First-principles data

We ran DD-PBE0 on HSE06 geometries on a substitutional In impurity in cubic diamond (C) (charge 0, spin 1/2, about C3v symmetry, nucleus: C with 4 C at 1.52 to 1.55 Å, 2.27 Å from the atom with the most spin, mean of 3 alike) and found that its isotropic ¹³C hyperfine coupling constant is 28.0 MHz, its anisotropic ¹³C HFC A_aniso (A∥ = A_iso + 2A_aniso) is 5.70 MHz and its ∫(ρ↑ − ρ↓) dV over the atom's Voronoi cell is 0.042 electrons.
When a B–Ge defect pair (B(Si)–Ge(Si)) in 4H-SiC (4H polytype, charge 0, spin 1/2, on the hexagonal site of Si and the hexagonal site of Si, about C1 symmetry, nucleus: C with 3 Si at 1.86 Å, with the most spin) is calculated with DD-PBE0 on HSE06 geometries, the isotropic ¹³C hyperfine coupling constant is 72.7 MHz, the anisotropic ¹³C HFC A_aniso (A∥ = A_iso + 2A_aniso) is 49.8 MHz and the ∫(ρ↑ − ρ↓) dV over the atom's Voronoi cell is 0.550 electrons.